Compound	Case	Functional	Remark	Direct NMP hole capture cross section, 150 K, charge state 0 [cm²]	Direct NMP hole capture cross section, 450 K, charge state 0 [cm²]	Hole capture coefficient Cp at room temperature by direct multiphonon capture, initial charge state 0 [cm³/s]	Ea(σp) near 300 K, q = 0 before capture [eV]
wurtzite GaN	N–As complex (N(i)–As(N)), net spin 0 μB at charge +1 and 1 μB at charge 0, in a metastable form at charge +1	HSE06 + one-dimensional multiphonon theory	the pair isn't bound at some charges; other routes probably dominate; such values missed their lab check badly, and real capture can be far faster	7e-21	4e-20	1.4e-13	0.05